First-principles data

GeCl4 adsorbed on bare Co(0001), coverage 1.19 per nm², reacted: split into Ge (on Co) and 4 × Cl (on Co), 4 Ge-Cl bonds opened by vdW-DF2 => shortest Ge-Co bond length between adsorbate and surface 2.38 Å